LAK + Landauer transport gives substitutional Cl on the Ni site at the Σ5(310)[001] symmetric tilt grain boundary of CsCl-type NiAl (solute coverage of 1.29 nm⁻²) (remark: the same calculation in r2SCAN missed its lab check on pure metals' clean boundaries) a specific resistance added to the clean boundary's of 0.234 fΩ m², a specific resistance of 0.828 fΩ m², a mean electron reflection probability of 45.2 % and a Landauer conductance per area of 0.5463 ×10¹⁵ S/m². LAK + Landauer transport predicts that S at the Σ3(112)[1-10] symmetric tilt GB in fcc Cu (substitutional solute on the Cu site, 1.6 atoms nm⁻²) (remark: the same calculation in r2SCAN missed its lab check on pure metals' clean boundaries; may not be converged) has a specific resistance added to the clean boundary's of 0.261 fΩ m², a specific resistance of 0.370 fΩ m², a mean electron reflection probability of 29.4 % and a Landauer conductance per area of 0.7939 ×10¹⁵ S/m². LAK + Landauer transport gives substitutional Ag on the Al site at the Σ5(310)[001] symmetric tilt grain boundary of CsCl-type RuAl (solute coverage of 1.18 nm⁻²) (remark: the same calculation in r2SCAN missed its lab check on pure metals' clean boundaries; may not be converged) a specific resistance added to the clean boundary's of 0.14 fΩ m², a specific resistance of 2.71 fΩ m², a mean electron reflection probability of 77.9 % and a Landauer conductance per area of 0.2875 ×10¹⁵ S/m². LDA + Landauer transport predicts that cobalt at the Σ5 [001](210) symmetrical tilt grain boundary in fcc iridium (substitutional solute on the Ir site, 3.03 atoms nm⁻²) (remark: the same calculation in r2SCAN missed its lab check on pure metals' clean boundaries; what a magnetic solute adds depends strongly on the functional; may not be converged) has a specific resistance added to the clean boundary's of 0.086 fΩ m², a specific resistance of 0.530 fΩ m², a mean electron reflection probability of 52.3 % and a Landauer conductance per area of 0.9876 ×10¹⁵ S/m². r2SCAN + Landauer transport gives H at the Σ11 (113)[1-10] symmetric tilt grain boundary in fcc Rh (interstitial, 1.19 solute atoms per nm²) (remark: this method missed its lab check on pure metals' clean boundaries; may not be converged) a specific resistance added to the clean boundary's of 0.004 fΩ m², a specific resistance of 0.198 fΩ m², a mean electron reflection probability of 31.9 % and a Landauer conductance per area of 1.608 ×10¹⁵ S/m². r2SCAN + Landauer transport predicts that Mn_Mo at the (112)[1-10] STGB in C11b MoSi$_{2}$ (solute coverage of 2.44 nm⁻²) (remark: this method missed its lab check on pure metals' clean boundaries; what a magnetic solute adds depends strongly on the functional; the functionals differ on the solute's moment; may not be converged; sensitive to the cell, as the crystal has few channels) has a specific resistance added to the clean boundary's of 8.5 fΩ m², a specific resistance of 23.3 fΩ m², a mean electron reflection probability of 75.2 % and a Landauer conductance per area of 0.03225 ×10¹⁵ S/m². PBEsol + Landauer transport predicts that O at the asymmetric 70° grain boundary (10 -6 -4 1)/(8 -6 -2 -9) in hcp Ru (lowest arrangement found, 1.99 solute atoms per nm²) (remark: the same calculation in r2SCAN missed its lab check on pure metals' clean boundaries; the solute changed the boundary's structure) has a specific resistance added to the clean boundary's of 0.027 fΩ m², a specific resistance of 0.790 fΩ m², a mean electron reflection probability (incident from the (10 -6 -4 1) grain) of 52.5 %, a mean electron reflection probability (incident from the (8 -6 -2 -9) grain) of 58.2 % and a Landauer conductance per area of 0.7009 ×10¹⁵ S/m². r2SCAN + Landauer transport gives Zn at the Σ3 (112)[1-10] symmetric tilt grain boundary (coherent twin) in bcc Mo (substitutional solute on the Mo site, 2.74 atoms nm⁻²) (remark: this method missed its lab check on pure metals' clean boundaries; may not be converged) a specific resistance added to the clean boundary's of 0.165 fΩ m², a specific resistance of 0.826 fΩ m², a mean electron reflection probability of 49.8 % and a Landauer conductance per area of 0.6026 ×10¹⁵ S/m².